* orthorhombic BaEr6Ir2Po2 (No. 44), element: F: r2SCAN (remark: 4f levels left out) calculated Eg after F filling 0.00 eV